HCl-mediated Ge–O bond cleavage in Ge(GeH₃)(OH)₂–OGeH₃ in water, a cluster model of germanium's native oxide, explicit solvation by 3 extra waters, 1 molar etchant in preassociated form, associative channel by ωB97M-V/SMD//B3LYP-D4 (remark: this method missed its lab check; the change with temperature is unreliable) → Gibbs free energy barrier at 80 °C (largest rise from the reactants or any preceding minimum) 27.7 kJ/mol, lg(k/s⁻¹) per bond from Eyring theory at 80 °C and c(preassociated etchant) = 1 mol/L 8.8
wet-etch step in which aqueous HF₂⁻ breaks the Ti-O bond of the TiO₂ cluster model TiF₃-OTi(OH)₃, explicit solvation by 3 further H2O, 1 mol dm⁻³ etchant, mechanism in which the metal first coordinates the new ligand by ωB97M-V/SMD//B3LYP-D4 (remark: this method missed its lab check; the change with temperature is unreliable; the metal has fewer neighbors than in many solids, so may react far more easily than its film; the metal may hold too few waters; ωB97M-V's barriers on metals are below measured ones; forms with a further bridge, which can be much lower, were left out) → Gibbs free energy barrier at 80 °C (largest rise from the reactants or any preceding minimum) 71.0 kJ/mol, log10 of the per-bond transition state theory rate in s⁻¹ at 80 °C in 1 M etchant 2.4
the aqueous cleavage of the Ti-N bond of Ti(OH)3-NH2 (a cluster model of the oxidised surface of a nitride of Ti) by HO2⁻ (keeping its O-O bond), 3 further explicit waters, etchant at 1 mol/L, a path on which the metal first binds the new group by ωB97M-V/SMD//B3LYP-D4 (remark: this method missed its lab check; the change with temperature is unreliable; the metal has fewer neighbors than in many solids, so may react far more easily than its film; the metal may hold too few waters; ωB97M-V's barriers on metals are below measured ones) → Gibbs free energy barrier at 80 °C (largest rise from the reactants or any preceding minimum) 23.7 kJ/mol, log10 of the per-bond transition state theory rate in s⁻¹ at 80 °C in 1 M etchant 9.4
the aqueous cleavage of the Si-N bond of Si(NH2)(OH)2-NHSiH3 (a cluster model of silicon nitride) by H3PO4 with H3O⁺, 3 further explicit waters, etchant at 1 mol/L, its parts already together, associative path by ωB97M-V/SMD//B3LYP-D4 (remark: this method missed its lab check; the change with temperature is unreliable; probably overstates the barrier, as another protonated group would leave first; ωB97M-V's Si-N barriers are far below those from measured etch rates) → Gibbs free energy barrier at 80 °C (largest rise from the reactants or any preceding minimum) 18.2 kJ/mol, lg(k/s⁻¹) per bond from Eyring theory at 80 °C and c(preassociated etchant) = 1 mol/L 10.2, Gibbs free energy barrier at 160 °C (largest rise from the reactants or any preceding minimum) 18.9 kJ/mol, lg(k/s⁻¹) per bond from Eyring theory at 160 °C and c(preassociated etchant) = 1 mol/L 10.7
silicon–carbon bond rupture by F⁻ together with NH₄⁺ in water for the Si(OSiH₃)₂(OH)–CH₃ cluster representing a low-k organosilicate, 3 extra explicit H2O, [preassociated etchant] = 1 M, direct route, no adduct by ωB97M-V/SMD//B3LYP-D4 (remark: this method missed its lab check; the change with temperature is unreliable) → Gibbs free energy barrier at 80 °C (largest rise from the reactants or any preceding minimum) 185.7 kJ/mol, lg(k/s⁻¹) per bond from Eyring theory at 80 °C and c(preassociated etchant) = 1 mol/L -14.6
cleavage of the Si–Si bond in the Si cluster model Si(OH)₃-SiF₃ by aqueous F⁻, 1 M etchant, 3 more waters treated explicitly, associative channel by ωB97M-V/SMD//B3LYP-D4 (remark: this method missed its lab check; the change with temperature is unreliable) → Gibbs free energy barrier at 80 °C (largest rise from the reactants or any preceding minimum) 34.7 kJ/mol, log10 of the per-bond transition state theory rate in s⁻¹ at 80 °C in 1 M etchant 7.7
the aqueous cleavage of the Sn-N bond of Sn(OH)3-NHSn(OH)3 (a cluster model of the oxidised surface of a nitride of Sn) by acid hydrolysis with H3O⁺, 3 further explicit waters, etchant at 1 mol/L, hydrolysis by ωB97M-V/SMD//B3LYP-D4 (remark: this method missed its lab check; the change with temperature is unreliable; rough, as its top isn't a saddle; the metal has fewer neighbors than in many solids, so may react far more easily than its film; the metal may hold too few waters; ωB97M-V's barriers on metals are below measured ones; forms with a further bridge, which can be much lower, were left out) → Gibbs free energy barrier at 80 °C (largest rise from the reactants or any preceding minimum) 68.0 kJ/mol, log10 of the per-bond transition state theory rate in s⁻¹ at 80 °C in 1 M etchant 2.8, Gibbs free energy barrier at 160 °C (largest rise from the reactants or any preceding minimum) 69.8 kJ/mol, log10 of the per-bond transition state theory rate in s⁻¹ at 160 °C in 1 M etchant 4.5
H₃O⁺-mediated Si–N hydrolysis in the SiN_x cluster model Si(OH)₃-NHSiH₃ in aqueous acid, 1 M etchant, 4 more waters treated explicitly, associative channel by ωB97M-V/SMD//B3LYP-D4 (remark: this method missed its lab check; the change with temperature is unreliable; ωB97M-V's Si-N barriers are far below those from measured etch rates) → Gibbs free energy barrier at 80 °C (largest rise from the reactants or any preceding minimum) 45.5 kJ/mol, log10 of the per-bond transition state theory rate in s⁻¹ at 80 °C in 1 M etchant 6.1, Gibbs free energy barrier at 160 °C (largest rise from the reactants or any preceding minimum) 63.0 kJ/mol, log10 of the per-bond transition state theory rate in s⁻¹ at 160 °C in 1 M etchant 5.4
cleavage of the Si–Si bond in the Si cluster model SiH₂(SiH₃)-SiH₃ by aqueous F⁻, 1 M etchant, 2 more waters treated explicitly, associative channel by ωB97M-V/SMD//B3LYP-D4 (remark: this method missed its lab check; the change with temperature is unreliable; rough, as its top isn't a saddle) → Gibbs free energy barrier at 80 °C (largest rise from the reactants or any preceding minimum) 88.6 kJ/mol, log10 of the per-bond transition state theory rate in s⁻¹ at 80 °C in 1 M etchant -0.2
the aqueous oxidation of the Si-Si bond of SiHF-Si on an edge of a ten-atom cage cut from silicon and capped with H, as on a (100) face (a cluster model of silicon) by H2O2 with F⁻, 3 further explicit waters, etchant at 1 mol/L, its parts already together, multistep oxidation by ωB97M-V/SMD//B3LYP-D4 (remark: this method missed its lab check; the change with temperature is unreliable; B3LYP-D4 and ωB97M-V disagree, so the saddle may be misplaced) → activation free energy at 80 °C (largest rise from the reactants or any earlier minimum, on or off the pathway) 73.9 kJ/mol, lg(k/s⁻¹) per bond from Eyring theory at 80 °C and c(preassociated etchant) = 1 mol/L 1.9
the aqueous cleavage of the Ge-O bond of Ge(OGeH3)2(OH)-OGeH3 (a cluster model of GeO2) by HF with H3O⁺, 3 further explicit waters, etchant at 1 mol/L, its parts already together, associative path by ωB97M-V/SMD//B3LYP-D4 (remark: this method missed its lab check; the change with temperature is unreliable) → Gibbs free energy barrier at 80 °C (largest rise from the reactants or any preceding minimum) 41.0 kJ/mol, lg(k/s⁻¹) per bond from Eyring theory at 80 °C and c(preassociated etchant) = 1 mol/L 6.8
hydrolytic cleavage of the silicon–nitrogen bond of the SiCN model compound SiF₃-NHSi(CH₃)₃ by H₃O⁺ in aqueous acid, 1 M etchant, 3 more waters treated explicitly, associative channel by ωB97M-V/SMD//B3LYP-D4 (remark: this method missed its lab check; the change with temperature is unreliable; probably too high, as the hydronium must stay beside the bond; ωB97M-V's Si-N barriers are far below those from measured etch rates) → activation free energy at 80 °C (largest rise from the reactants or any earlier minimum, on or off the pathway) 64.1 kJ/mol, log10 of the per-bond transition state theory rate in s⁻¹ at 80 °C in 1 M etchant 3.4, activation free energy at 160 °C (largest rise from the reactants or any earlier minimum, on or off the pathway) 80.8 kJ/mol, log10 of the per-bond transition state theory rate in s⁻¹ at 160 °C in 1 M etchant 3.2
cleavage of the Sn–O bond by H₃PO₄ in water for the Sn(OH)₃-OSn(OH)₃ cluster model of SnO₂, no further explicit waters, etchant at 1 mol/L, a path on which the metal first binds the new group by ωB97M-V/SMD//B3LYP-D4 (remark: this method missed its lab check; the change with temperature is unreliable; the metal has fewer neighbors than in many solids, so may react far more easily than its film; the metal may hold too few waters; ωB97M-V's barriers on metals are below measured ones; forms with a further bridge, which can be much lower, were left out) → Gibbs free energy barrier at 80 °C (largest rise from the reactants or any preceding minimum) 45.1 kJ/mol, log10 of the per-bond transition state theory rate in s⁻¹ at 80 °C in 1 M etchant 6.2, Gibbs free energy barrier at 160 °C (largest rise from the reactants or any preceding minimum) 46.1 kJ/mol, log10 of the per-bond transition state theory rate in s⁻¹ at 160 °C in 1 M etchant 7.4